Calculated properties

Within rev-vdW-DF2, BrMoTe<sub>4</sub> [P-1] is found to have a magnetic moment of 0.00 μB per atom.
Within r2SCAN, Co<sub>4</sub>P<sub>3</sub>Ta [Imm2] is found to have a magnetic moment of 0.00 μB per atom.
AlCTi<sub>2</sub> MAX phase was studied in r2SCAN, where its magnetic moment equals 0.00 μB per atom.
Ag2MgFe2S5 [Cm] was studied in r2SCAN, where its magnetic moment equals 0.00 μB per atom.
Within r2SCAN+rVV10, AuPtS<sub>2</sub>Tl [Pnma] is found to have a magnetic moment of 0.00 μB per atom.
Within PBE, KLiS [F-43m] is found to have a magnetic moment of 0.00 μB per atom.
Within r2SCAN, Li<sub>4</sub>MgS<sub>7</sub>Sn<sub>2</sub> [Cc] is found to have a magnetic moment of 0.00 μB per atom.
Within PBE0, BeO<sub>4</sub>PRb [Pna2<sub>1</sub>] is found to have a magnetic moment of 0.00 μB per atom.
Within r2SCAN+rVV10, BrI<sub>4</sub>Nb [I4] is found to have a magnetic moment of 0.00 μB per atom.
Ga<sub>2</sub>NiS<sub>4</sub> [P-3m1] was studied in r2SCAN+rVV10, where its magnetic moment equals 0.00 μB per atom.
AlB<sub>2</sub>Be [P6mm] was studied in r2SCAN, where its magnetic moment equals 0.00 μB per atom.
Mo<sub>3</sub>S<sub>3</sub>Sb [R-3] was studied in r2SCAN+rVV10, where its magnetic moment equals 0.00 μB per atom.
Within r2SCAN, MoP<sub>2</sub>Re<sub>3</sub> [Pmn2<sub>1</sub>] is found to have a magnetic moment of 0.00 μB per atom.
Ni<sub>2</sub>Ta [Fd-3m] was studied in r2SCAN, where its magnetic moment equals 0.37 μB per atom.
Cs2Au3As2 [P-3m1] was studied in r2SCAN+rVV10, where its magnetic moment equals 0.00 μB per atom.
Mg5Au6Sn9 [R3m] was studied in r2SCAN, where its magnetic moment equals 0.00 μB per atom.
Within r2SCAN+rVV10, CsInO<sub>2</sub> [P4/nmm] is found to have a magnetic moment of 0.00 μB per atom.
Within PBE, Ir<sub>3</sub>Sc [P6<sub>3</sub>/mmc] is found to have a magnetic moment of 0.00 μB per atom.
Within PBE, Heusler GaNi<sub>2</sub>Ti is found to have a magnetic moment of 0.00 μB per atom.
Within r2SCAN+rVV10, BeH<sub>2</sub>O<sub>2</sub> [I-43m] is found to have a magnetic moment of 0.00 μB per atom.
Na<sub>2</sub>S<sub>3</sub>Zr [Imm2] was studied in rev-vdW-DF2, where its magnetic moment equals 0.00 μB per atom.
Within r2SCAN, Pt<sub>2</sub>TlY [Pmma] is found to have a magnetic moment of 0.00 μB per atom.
beta-Cr<sub>2</sub>N [P-31m] was studied in PBE, where its magnetic moment equals 0.00 μB per atom.
Within r2SCAN, Li<sub>4</sub>S<sub>4</sub>Sn [I-42m] is found to have a magnetic moment of 0.00 μB per atom.
Within PBEsol, Hf<sub>6</sub>LuSc<sub>2</sub> [R3m] is found to have a magnetic moment of 0.00 μB per atom.
Mn2WAl [Fm-3m] was studied in r2SCAN, where its magnetic moment equals 1.29 μB per atom.
Within r2SCAN, B<sub>2</sub>Os<sub>2</sub>Th [I4/mmm] is found to have a magnetic moment of 0.00 μB per atom.
CsO<sub>2</sub>Sb [C2/c] was studied in PBE, where its magnetic moment equals 0.00 μB per atom.
Within r2SCAN, zircon-type ScAsO4 [I41/amd] is found to have a magnetic moment of 0.00 μB per atom.
BClN<sub>2</sub>Sr<sub>2</sub> [Pnma] was studied in r2SCAN, where its magnetic moment equals 0.00 μB per atom.
PS<sub>6</sub>Tl<sub>3</sub> [P1] was studied in r2SCAN, where its magnetic moment equals 0.00 μB per atom.
CsGeSi4B [Ama2] was studied in r2SCAN, where its magnetic moment equals 0.00 μB per atom.